Fr2AsOF5 [No. 107], under 3 GPa
functional: HSE
theoretical smallest direct gap: 5.377 eV
hole mass (harmonic mean over directions): 1.915 m_e

GaCuBr4 [No. 82]
functional: GGA-PBEsol
remark: doubtful
hole mass (harmonic mean over directions): 1.835 m_e